DFT results

compound  symmetry  method  result  measured
stannite Cu2ZnGeS4  I-42m  HSE  calculated least direct gap 1.68 eV  band gap = 2.25 eV (stannite, 300 K, direct)
AgMg$_2$InS$_4$  Cm, monoclinic  HSE  calculated least direct gap 1.74 eV  -
Al2SnTe  I-42d  HSE  calculated least direct gap 1.71 eV; calculated band gap with spin-orbit coupling 1.46 eV  -
epsilon-Bi$_2$O$_3$  -  r²SCAN  calculated least direct gap 2.70 eV  Bi2O3 (β, tetragonal, P-421c): band gap = 2.58 eV
BaAg$_2$SiTe$_4$  I222, orthorhombic  HSE  calculated least direct gap 0.18 eV; calculated band gap with spin-orbit coupling 0.27 eV  -
BiTa$_7$O$_{19}$  P-6c2, hexagonal  HSE  calculated least direct gap 4.52 eV  -
α-AgGaO$_2$  R-3m, rhombohedral  HSE  calculated least direct gap 3.42 eV; calculated band gap with spin-orbit coupling 2.01 eV  band gap = 2.38 eV (α, delafossite); AgGaO2 (β, Pna21): band gap = 2.1 eV
Hg$_2$ZnS$_3$  Cmc2$_1$, orthorhombic  HSE  calculated least direct gap 1.29 eV; calculated band gap with spin-orbit coupling 1.29 eV  -
HgGa$_2$O$_4$  Fd-3m, cubic  HSE  calculated least direct gap 2.25 eV  -
AlNbO$_4$  Pm, monoclinic  HSE  calculated least direct gap 3.16 eV; density 4.31 g/cm³  -
SnNb(PO$_4$)$_3$  R3c, rhombohedral  r2SCANh  calculated least direct gap 4.56 eV; calculated band gap with spin-orbit coupling 4.52 eV; density 3.40 g/cm³; energy above competing phases -8 meV/atom  -
ThGeO4  I41/amd  HSE  calculated least direct gap 6.01 eV; calculated band gap with spin-orbit coupling 5.75 eV; density 7.13 g/cm³; energy above competing phases -33 meV/atom  density = 7.16 g/cm³ (zircon (β), X-ray density)